First-principles data

| Formula | System | Theory | Remark | Result |
|---|---|---|---|---|
| tetragonal HfO2 (P42/nmc) with La at 12.5% of cation sites, vacancies on 3.12% of O sites for charge compensation, and the dopants filling adjacent a-normal cation planes of the polar phase in turn | stress-free, Hf28La4O62 cell | r2SCAN+rVV10 | the tetragonal cell is distorted, and is tetragonal only on average | mean Bader charge of La 2.16 e; mean Bader charge of Hf 2.73 e; mean Bader charge of O -1.37 e |
| La-doped antipolar orthorhombic Pbca ZrO2 with 6.25% La on the cation sites and 1.56% charge-compensating O vacancies on the O sites | clamped to the polar phase's (111) plane at -1% biaxial strain, in its own lowest orientation, one quasi-random Zr30La2O63 cell | r2SCAN+rVV10 | - | mean Bader charge of La 2.13 e; mean Bader charge of Zr 2.68 e; mean Bader charge of O -1.34 e |